With r²SCAN, we obtain for CoSc8Zn2 in C2/m, No. 12 a D(EF) of 0.56 per eV per atom.

Calculations on Ga2IrSrZn in P4/mmm, No. 123 with r²SCAN yield a formation enthalpy of -0.46 eV per atom.

Calculations on Ga4Rh5Ta in P4/mmm, No. 123 with r²SCAN yield a bare intraband plasma frequency ħω_p of 4.56 eV, a smallest eigenvalue of the unscreened plasma frequency tensor of 4.05 eV, a position of the lowest plasmon resonance of 20.46 eV, an absorptance averaged over the solar spectrum in the opaque limit of 45 %, a luminous transmittance T_lum for a 10 nm thin film of 25 % and a spectral width of the indefinite-permittivity range of 0.00 eV.

Calculations on Ni2RhSc4 in R-3m, No. 166 with r²SCAN yield a modulus of rigidity (G) of 44.9 GPa, a tensile modulus of 117 GPa, a Poisson's ratio (μ) of 0.30, a crystal density of 5.33 g cm⁻³, a bulk modulus B of 96.7 GPa and an elastic anisotropy (universal index) of 1.0.